DFT results

We ran MACE-MPA-0 (machine-learned potential) on Sc3AlN4 [Pmmm] (-0.75% biaxial strain in the (100) plane) and found that its lowest optical phonon at the zone centre (negative if imaginary) is 92.09 cm⁻¹.

When ordered CuCl0.5I0.5 [P3m1] is calculated with SevenNet-0 (machine-learned potential), the lowest optical phonon at the zone centre (negative if imaginary) is 27.95 cm⁻¹.

When Cu2GaAlO4 [P-3m1] is calculated with GGA-PBEsol, the lowest optical phonon at the zone centre (negative if imaginary) is 60.95 cm⁻¹ and the mean electronic relative permittivity is 5.787.

When TiPtPd2Ge2 [P2/m] is calculated with PET-OMAD-S (machine-learned potential), the lowest optical phonon at the zone centre (negative if imaginary) is 36.57 cm⁻¹.

We ran AM05 on 2H-SiC (+1.2% biaxial strain in the (10-10) plane) and found that its lowest optical phonon at the zone centre (negative if imaginary) is 252.9 cm⁻¹.

When CuPt-ordered Ga0.5Al0.5As (-1.5% uniaxial strain along [0001]) is calculated with GGA-PBE, the lowest optical phonon at the zone centre (negative if imaginary) is 63.74 cm⁻¹.

When NaCl (-1% uniaxial strain along [001]) is calculated with revPBE, the lowest optical phonon at the zone centre (negative if imaginary) is 127.1 cm⁻¹.

When CoNi3Ge8 [P4/mmm] is calculated with SevenNet-l3i5 (machine-learned potential), the lowest optical phonon at the zone centre (negative if imaginary) is 41.45 cm⁻¹.